Task: estimate the GGA-PBEsol result for Hf2Sb (hafnium antimonide) (space group P4/nmm).
Answer: energy of formation -0.47 eV per atom

Task: estimate the vdW-DF3-opt2 result for AlTi2S6 (aluminum titanium sulfide) (space group P-31m).
Answer: energy of formation -1.17 eV per atom

Q: What does r2SCAN+U give for NiCoSn2O6 (space group R-3)?
A: The energy of formation is -1.63 eV per atom.

Task: estimate the r²SCAN result for Mg6TaSb2N9 (space group C2/m).
Answer: energy of formation -0.78 eV per atom

Task: estimate the r²SCAN result for LiCa2Si3 (lithium calcium silicide) (space group Fmmm).
Answer: energy of formation -0.49 eV per atom

Q: What does r²SCAN give for Sr2Be3Al2O8 (space group Pmn21)?
A: The energy of formation is -3.05 eV per atom.

Q: What does r²SCAN give for Al4As2Se3 (space group Imm2)?
A: The energy of formation is -0.83 eV per atom.

Task: estimate the r²SCAN result for LiHg2AlO4 (lithium mercury aluminum oxide) (space group Pma2).
Answer: energy of formation -1.60 eV per atom

Task: estimate the r²SCAN result for ZnLaSrSbO6 (space group Pc).
Answer: energy of formation -2.56 eV per atom

Q: What does r2SCAN+rVV10 give for Co2ZnGa4Ge (cobalt zinc gallium germanide) (space group P2)?
A: The energy of formation is -0.14 eV per atom.

Task: estimate the r²SCAN result for Be7C2N2 (space group Pmma).
Answer: energy of formation -0.65 eV per atom

Q: What does r2SCAN+rVV10 give for Ni2Cs4Te5S (space group Pm)?
A: The energy of formation is -0.81 eV per atom.

Q: What does r²SCAN give for Nb2TiBa2Cs2O10 (space group Cmce)?
A: The energy of formation is -2.94 eV per atom.

Task: estimate the r²SCAN result for V2SiO4 (space group Pnma).
Answer: energy of formation -2.58 eV per atom

Task: estimate the r2SCAN+rVV10 result for intermetallic Pt2Cu (space group C2/m).
Answer: energy of formation -0.14 eV per atom

Q: What does r2SCAN+U give for BeV2O4 (beryllium vanadium oxide) (space group P21/c)?
A: The energy of formation is -2.66 eV per atom.

Task: estimate the r2SCAN+rVV10 result for FrGeCl3 (space group Pm-3m).
Answer: energy of formation -1.55 eV per atom

Q: What does r2SCAN+U give for MnF2 (manganous fluoride) (space group Pca21)?
A: The energy of formation is -2.95 eV per atom.
Measurements on MnF2 (P42/mnm) find a formation enthalpy of -189 kcal/mol (single crystal, 298 K).

Q: What does r2SCAN+rVV10 give for BP (space group P42/mnm)?
A: The energy of formation is -0.34 eV per atom.
In experiments on BP (cubic, F-43m), the formation enthalpy is -27.6 kcal/mol (298 K).

Q: What does r²SCAN give for intermetallic LaCu5Sn (space group Pnma)?
A: The energy of formation is -0.26 eV per atom.

Q: What does r²SCAN give for BaSiN2 (space group Cmce)?
A: The energy of formation is -1.37 eV per atom.

Q: What does r²SCAN give for Hf(CN2)2 (hafnium carbodiimide) (space group Pbcn)?
A: The energy of formation is -0.63 eV per atom.

Task: estimate the HSEsol result for CdLi2GeO4 (space group I-42m).
Answer: energy of formation -1.86 eV per atom

Task: estimate the r2SCAN+rVV10 result for Pb2Sn7Te10 (lead tin telluride) (space group P4/mmm).
Answer: energy of formation -0.25 eV per atom